{"compound": "cubic Rh(111) on a rhombohedral KNdTe2(10-14) substrate, coincidence cell 3", "method": "r²SCAN+rVV10", "d_min (film–substrate) [angstrom]": 2.63, "dipole potential step across the interface [eV]": 1.55}
{"compound": "cubic NbIr3(110) on a monoclinic Cu2GeSe3(010) substrate", "method": "r²SCAN+rVV10", "d_min (film–substrate) [angstrom]": 2.40, "dipole potential step across the interface [eV]": -0.216}
{"compound": "trigonal Ta2C(10-10) on a tetragonal Ca4Bi2O(001) substrate", "method": "r²SCAN+rVV10", "d_min (film–substrate) [angstrom]": 2.70, "dipole potential step across the interface [eV]": 0.316}
{"compound": "cubic PrN(100) on a cubic Si(100) substrate, coincidence cell 3", "method": "r²SCAN+rVV10", "d_min (film–substrate) [angstrom]": 1.78, "dipole potential step across the interface [eV]": -1.89}
{"compound": "hexagonal Ti(10-11) on a tetragonal BaTe2(101) substrate, coincidence cell 2", "method": "r²SCAN+rVV10", "d_min (film–substrate) [angstrom]": 2.64, "dipole potential step across the interface [eV]": -0.486}
{"compound": "trigonal Sb2Te(0001) on a rhombohedral Ba2NF(10-11) substrate", "method": "r²SCAN+rVV10", "d_min (film–substrate) [angstrom]": 3.50, "dipole potential step across the interface [eV]": 2.26}
{"compound": "TiSi2(010) [Fddd] on a hexagonal SrCuAs(0001) substrate", "method": "r²SCAN+rVV10", "d_min (film–substrate) [angstrom]": 3.13, "dipole potential step across the interface [eV]": 2.31}
{"compound": "tetragonal Ti5Se4(100) on a cubic ZnTe(110) substrate", "method": "r²SCAN+rVV10", "d_min (film–substrate) [angstrom]": 2.66, "dipole potential step across the interface [eV]": -0.863}
{"compound": "orthorhombic Pd7Se4(100) on a rhombohedral GeSb2Te4(0001) substrate", "method": "r²SCAN+rVV10", "d_min (film–substrate) [angstrom]": 2.56, "dipole potential step across the interface [eV]": 0.289}
{"compound": "Pnma TiSi(110) on I-43d Bi4Si3O12(110)", "method": "r²SCAN+rVV10", "d_min (film–substrate) [angstrom]": 1.91, "dipole potential step across the interface [eV]": 0.511}
{"compound": "hexagonal Cd(10-10) on a cubic ZnSe(110) substrate", "method": "r²SCAN+rVV10", "d_min (film–substrate) [angstrom]": 2.68, "dipole potential step across the interface [eV]": -0.552}
{"compound": "cubic Pt(111) on a tetragonal Bi2O2Se(101) substrate, coincidence cell 4", "method": "r²SCAN+rVV10", "d_min (film–substrate) [angstrom]": 2.25, "dipole potential step across the interface [eV]": 1.90}
{"compound": "cubic Ta(110) on a cubic Si(110) substrate", "method": "r²SCAN+rVV10", "d_min (film–substrate) [angstrom]": 2.49, "dipole potential step across the interface [eV]": -0.0345}
{"compound": "Cmcm TaB(111) on R3m Sb2TeSe2(0001)", "method": "r²SCAN+rVV10", "d_min (film–substrate) [angstrom]": 2.24}
{"compound": "tetragonal TiAl3(112) on a hexagonal AuSn(0001) substrate", "method": "r²SCAN+rVV10", "d_min (film–substrate) [angstrom]": 2.42}
{"compound": "tetragonal Ta2B(101) on an orthorhombic Tl2BeF4(001) substrate", "method": "r²SCAN+rVV10", "d_min (film–substrate) [angstrom]": 2.10, "dipole potential step across the interface [eV]": 0.0517}
{"compound": "hexagonal Nb2GaC(0001) on a 4H SiC(0001)A substrate", "method": "r²SCAN+rVV10", "d_min (film–substrate) [angstrom]": 2.32}
{"compound": "Pm-3n Mo3Ga(100) on I-42m Zr3GeO8(001)", "method": "r²SCAN+rVV10", "d_min (film–substrate) [angstrom]": 2.03, "dipole potential step across the interface [eV]": -0.423}
{"compound": "cubic Cu(111) on a cubic ZnS(110) substrate, coincidence cell 3", "method": "r²SCAN+rVV10", "d_min (film–substrate) [angstrom]": 2.26, "dipole potential step across the interface [eV]": 0.189}
{"compound": "orthorhombic MoP2(021) on a cubic CdTe(110) substrate", "method": "r²SCAN+rVV10", "d_min (film–substrate) [angstrom]": 2.55, "dipole potential step across the interface [eV]": 0.301}
{"compound": "cubic NiAl(110) on a rhombohedral BaTiO3(11-20) substrate", "method": "r²SCAN+rVV10", "d_min (film–substrate) [angstrom]": 1.81, "dipole potential step across the interface [eV]": 1.31}
{"compound": "trigonal MgCl2(0001) on a hexagonal AlN(0001)A substrate", "method": "r²SCAN+rVV10", "d_min (film–substrate) [angstrom]": 3.17}
{"compound": "orthorhombic ScGe2(010) on a tetragonal Sr3Ti2O7(001) substrate", "method": "r²SCAN+rVV10", "d_min (film–substrate) [angstrom]": 2.02, "dipole potential step across the interface [eV]": 1.58}
{"compound": "cubic Ag(111) on a tetragonal CaZnF4(112) substrate", "method": "r²SCAN+rVV10", "d_min (film–substrate) [angstrom]": 2.38, "dipole potential step across the interface [eV]": -0.323}